First-principles data

DFT-r2SCAN predicts that Y5Ga2Sb (I4/mcm, tetragonal) has a shear modulus of 31 GPa and a Young's modulus of 80 GPa.
DFT-r2SCAN predicts that Pm3Si5 (Fdd2, orthorhombic) has a shear modulus of 55 GPa and a Young's modulus of 136 GPa.
DFT-r2SCAN predicts that KCeGeSe4 (P2_1, monoclinic) has a shear modulus of 12 GPa and a Young's modulus of 30 GPa.
DFT-r2SCAN predicts that RaSrV4N8 (P-31m, trigonal) has a shear modulus of 47 GPa and a Young's modulus of 121 GPa.
DFT-r2SCAN gives CaZr4Te2Se6 (C2/m, monoclinic) a shear modulus of 25 GPa and a Young's modulus of 61 GPa.
r2SCAN+rVV10 gives K2BaBr6 (P-1, triclinic) a shear modulus of 8 GPa and a Young's modulus of 21 GPa.
r2SCAN+rVV10 gives BaLaBi2S6 (P21/c) a shear modulus of 28 GPa and a Young's modulus of 72 GPa.
DFT-r2SCAN gives AuBi2 (C2/c) a shear modulus of 14 GPa and a Young's modulus of 38 GPa.